{"compound": "Al₇BN₈", "space_group": "Cm", "system": "Ni_Al defect, ordered alloy, Wyckoff position 4b, coordinated by 4 N at an average distance of 1.90 Å", "method": "DD-RSH-CAM", "remark": "this method missed its lab check on levels", "luminescence band width at 300 K for capture of an electron by the defect with charge 0 [eV]": 0.72}
{"compound": "CH₃CH₂CH₂CH₃ adsorbed on the Ir(100) surface", "method": "optB88-vdW//rev-vdW-DF2", "remark": "the same calculation in rev-vdW-DF2 missed its lab check", "E_ads (negative if bound) [eV]": -0.65, "formation energy referenced to gas-phase CH₄ and H₂ [eV]": 1.31}
{"compound": "additional C atom in a-W₃₆Si₁₄N₅₀", "system": "mean of the model structures", "method": "r²SCAN on a learned potential's geometries", "remark": "a learned potential made the glass; too high, as those sites weren't relaxed in DFT", "median energy of metastable sites above the most stable site [eV]": 3.47}
{"compound": "alpha-alumina", "space_group": "R3̄c", "system": "(N_O + Ga_Al) complex, charge 0, spin 1/2, about C1 symmetry, nucleus: Al with 5 O at 1.84 to 2.02 Å and 1 N at 2.01 Å, 2.01 Å from the atom with the most spin", "method": "PBEsol on HSE06 geometries", "remark": "the isotropic part lacks core polarization", "isotropic ²⁷Al HFCC [MHz]": 6.27, "axial part b of the aluminum-27 hyperfine interaction (A∥ = A_iso + 2b) [MHz]": 3.56}
{"compound": "4H-SiC", "space_group": "P63mc", "system": "S on C's site next to interstitial C, 4H polytype, charge +1, spin 1/2, on the hexagonal site of C, about C1 symmetry, nucleus: Si with 3 C at 1.80 to 1.85 Å and 1 S at 2.19 Å, 2.31 Å from the atom with the most spin", "method": "r²SCAN on HSE06 geometries", "remark": "the isotropic part lacks core polarization", "²⁹Si isotropic hyperfine coupling constant [MHz]": -60.1, "anisotropic ²⁹Si hyperfine constant b (A∥ = a + 2b) [MHz]": -5.66}
{"compound": "polar o-Hf₀.₅Zr₀.₅O₂ with 6.25% of the cations replaced by K and 4.69% of the O sites left vacant as compensation", "system": "cell and ions relaxed to zero stress, single Hf₁₅Zr₁₅K₂O₆₁ SQS cell", "method": "hybrid DFT (HSE06)", "remark": "not checked against measurements; a more distorted form of the stress-free polar phase is lower", "average high-frequency dielectric constant ε∞": 4.39}
{"compound": "H-terminated Ge(110) surface, one H atop each top Ge atom, after Cl substitution of 4.4 H nm⁻²", "system": "reaction H(surface) + HCl(g) → Cl(surface) + H2(g), 1.36 nm² slab cell", "method": "HSE06//r²SCAN+rVV10", "remark": "r2SCAN+rVV10 missed its lab check on metals", "ΔEr averaged over coverage from 0 to this value [eV]": -0.45, "interval-averaged reaction energy (coverage from 2.2/nm² to the current coverage) [eV]": -0.41}
{"compound": "cyclo[CCCHCHCHCH](ads) + O(ads) → cyclo[CCCCHCHCH](ads) + OH(ads) on Rh(100)", "method": "r²SCAN+rVV10//rev-vdW-DF2", "remark": "not checked against measurements", "surface reaction energy ΔE, each adsorbate in its own cell [eV]": 1.20}
{"compound": "amorphous In-Ga oxide (In:Ga = 3:1)", "system": "O atom (bonded to 2 In and 2 Ga; 3.77 Å from the defect) at interstitial H (charge -1; as a hydroxyl; nearest metals Ga at 2.3 Å, In at 2.4 Å, Ga at 2.6 Å, In at 2.6 Å and In at 3.4 Å)", "method": "LAK on r²SCAN geometries", "remark": "such values missed their lab check; a learned potential made the glass; it may ionize in a larger cell; metals trap two of the electrons, and in HSE06 such forms are almost never as stable as charge +1", "¹⁷O C_Q [MHz]": 3.12}
{"compound": "rutile (titanium dioxide)", "system": "Ir_Ti defect, charge +3, spin 1, about D2h symmetry, nucleus: O with 3 Ti at 1.94 to 1.98 Å, 3.54 Å from the atom with the most spin, mean of 4 alike", "method": "PBEsol on HSE06 geometries", "remark": "the ground state is unsure", "¹⁷O A_iso [MHz]": -1.48, "anisotropic ¹⁷O hyperfine coupling constant b (A∥ = a + 2b) [MHz]": -0.88, "¹⁷O quadrupolar coupling constant CQ [MHz]": 1.05, "N↑ − N↓ in the atom's Voronoi cell [electrons]": 0.010}
{"compound": "α-cristobalite SiO₂(101) with a single-silanol surface concentration of 4.9 × 10¹⁴ cm⁻²", "system": "reaction O-H* + Si(OEt)4 + MeNH2 → O-Si(OEt)3* + EtOH + MeNH2 (first ligand exchange), A_cell = 1.63 nm²", "method": "RPBE//r²SCAN+rVV10", "remark": "r2SCAN+rVV10 missed its lab check on barriers", "Ea (from the adsorbed state) [eV]": 1.10, "ΔE‡ relative to separated reactants [eV]": 0.83, "ΔE‡_rev (adsorbed products → TS) [eV]": 1.26, "overall barrier Eb (biggest climb from any state to a downstream state, up to and including desorption) [eV]": 1.10}
{"compound": "pristine tungsten (110) substrate", "system": "surface W atom (bonded to 10 W, and to 2 C of the adsorbate; level with the adsorbate-free surface's top heavy atom) beside intact adsorbed (2,4-dimethylpentadienyl)(ethylcyclopentadienyl)ruthenium, adsorbate coverage of 0.88 per nm²", "method": "r²SCAN ΔSCF on r²SCAN+rVV10 geometries", "remark": "its lab check passed, but had no case like this; partly dissociated, with a bond stretched by over 18%", "EB(W 4f7/2) (EF = 0, calibrated to one experimental line) [eV]": 31.05, "binding energy offset of the tungsten 4f7/2 photoemission peak from the substrate's own peak [eV]": -0.34, "W 4f7/2 initial-state shift vs. the substrate line [eV]": -0.29, "core-hole screening contribution to the W 4f7/2 BE shift relative to the substrate signal [eV]": -0.05}
{"compound": "adjacent substitutional hafnium (on the molybdenum site) and oxygen (on the sulfur site) in free-standing monolayer 2H-MoS₂", "method": "hybrid DFT (HSE06)", "remark": "such values missed their lab check", "(-1/-2) defect level above the top of the valence band [eV]": 1.94, "(-1/-2) defect level below the bottom of the conduction band [eV]": 0.28, "ε(-1/-2) vs. vacuum [eV]": -4.43}
{"compound": "amorphous 4:1:1 indium-gallium-zinc oxide", "system": "In atom (bonded to 6 O at 2.09 to 2.30 Å), pristine, quenched model 5", "method": "r²SCAN with semicore states", "remark": "such values missed their lab check, which had only other elements; a learned potential made the glass; the sign means little, as η is near 1", "¹¹⁵In quadrupolar coupling constant C_Q [MHz]": 182}
{"compound": "F adatom on free-standing monolayer 2H-WTe₂", "method": "r²SCAN+rVV10", "q at EF = E_VBM + Eg/2 [e]": -1}
{"compound": "non-crystalline In-Ga oxide of metal composition In:Ga = 2:1", "system": "Ga atom (bonded to 5 O; 2.99 Å from the defect) at interstitial H (charge +1; as a hydroxyl; nearest metals In at 2.6 Å, In at 2.6 Å, In at 2.8 Å, Ga at 2.8 Å and Ga at 3.0 Å)", "method": "DFT (r2SCAN)", "remark": "such values missed their lab check; a learned potential made the glass", "⁷¹Ga NMR quadrupolar coupling parameter C_Q [MHz]": 19.5, "ηQ": 0.10}
{"compound": "Si–N bond cleavage in Si(NHSiH₃)(NH₂)₂-NHSiH₃ (a silicon nitride cluster model) by OH⁻ with N(CH₃)₄⁺ in aqueous solution", "system": "reactants plus 3 explicit H2O, preformed etchant complex conc. 1 M, associative mechanism", "method": "ωB97M-V/SMD//B3LYP-D4", "remark": "this method missed its lab check; ωB97M-V's Si-N barriers are far below those from measured etch rates", "gas-phase electronic energy component of the Gibbs free energy of activation at 25 °C [kJ/mol]": -38.9, "continuum solvation term of the activation Gibbs energy ΔG‡ at 25 °C [kJ/mol]": 21.5, "zero-point energy contribution to the Gibbs free energy of activation at 25 °C [kJ/mol]": 9.3, "thermal enthalpy contribution to the Gibbs free energy of activation at 25 °C [kJ/mol]": -4.1, "entropic contribution (−TΔS‡) to the Gibbs free energy of activation at 25 °C [kJ/mol]": 66.3}
{"compound": "transition state of the gas-phase protolysis Pt(CH3)3Cp + HBr → Pt(CH3)2CpBr + CH4", "system": "S = 0 pathway, step 1 of 2", "method": "ωB97X-D3(BJ)", "modulus of the imaginary frequency ω‡ [cm-1]": 738, "length of the additional Pt-H bond between the two reactants [Å]": 1.90, "Pt-H Mayer bond order (extra bond between the reactants)": 0.16, "net Hirshfeld charge on the first reactant moiety [e]": 0.46}
{"compound": "the gas-phase oxidative addition Cu(acac) + HI → CuH(acac)I", "system": "acac: acetylacetonate", "method": "ωB97X-D3(BJ)", "remark": "a species has a lower, rearranged form; a species is a high-lying triplet, not what would really form", "iodine–hydrogen distance across the broken bond in the product [Å]": 2.64, "residual I···H Mayer bond order in the product after cleavage of that bond": 0.15, "newly formed Cu–I bond distance in the product [Å]": 2.46, "Cu-I Mayer BO (bond formed, product)": 0.99, "newly formed Cu–H bond distance in the product [Å]": 1.78, "Cu-H Mayer BO (bond formed, product)": 0.42}
{"compound": "gaseous SnH2(NMe3)", "system": "name: dihydrido(trimethylamine)tin", "method": "binary-encounter-Bethe (BEB) theory on Hartree-Fock orbitals with an ωB97M-V threshold", "remark": "this method missed its lab check", "peak value of the total electron ionisation cross-section Q_ion [Å²]": 15.7}
{"compound": "amorphous 4:2:3 indium-gallium-zinc oxide", "system": "O atom (bonded to 2 In and 1 Ga; 3.71 Å from the defect) at an O vacancy (charge 0; the missing O was bonded to 1 In, 1 Ga and 2 Zn; nearest metals Ga at 1.5 Å, Zn at 1.7 Å, Zn at 2.1 Å, In at 2.4 Å and Zn at 3.4 Å)", "method": "DFT (r2SCAN)", "remark": "not checked against measurements; a learned potential made the glass; with the core hole its sign may differ", "initial-state chemical shift of the O 1s binding energy from its mean in the defect-free film [eV]": -0.28, "initial-state O 1s core-level shift (CLS) from the same atom's binding energy in the pristine structure [eV]": -0.08}
{"compound": "the reaction AlHCl* → AlH* + Cl* on Al/Cu-terminated θ-CuAl2(101)", "method": "RPBE//rev-vdW-DF2", "remark": "this method puts whole depositions too far uphill", "surface reaction energy ΔE, each adsorbate in its own cell [eV]": 0.14}
{"compound": "fluorinated monoclinic HfO2(-111), with 18.3 F per nm²", "system": "reaction Hf* + F* + Si(CH3)3(OCH3)(g) → Hf(OCH3)* + SiF(CH3)3(g) at a top Hf atom (originally bonded to 6 F; already out on the surface, 6.3 Å from its lattice site), in a rebuilt form of the surface, 1.31 nm² cell", "method": "RPBE//r²SCAN+rVV10", "remark": "not checked against measurements; includes a rearrangement of the surface; the surface has many rebuilt forms, and lower ones may exist; the surface is metastable, as it has a lower form", "reaction energy ΔE for taking up the ligand [eV]": 0.82}
{"compound": "F-43m SiGe with [S_Ge] = 1.5×10²¹ cm⁻³ (6.25% of Ge sites)", "system": "ordered alloy, neutral dopants in a periodic supercell, undoped r2SCAN lattice parameters, without SOC", "method": "DFT (r2SCAN)", "remark": "not checked against measurements; its carriers are neither clearly free nor bound; the conduction band edge is ill-defined", "shift with doping of the lowest-lying state of the split conduction band minimum (CBM) [eV]": -0.323, "spectral weight of the lowest level formed by splitting of the conduction band edge Ec [%]": 63, "energy shift on doping of the second-lowest component of the split conduction band minimum [eV]": 0.256, "Bloch spectral weight of the next-to-lowest level of the split CB edge [%]": 30}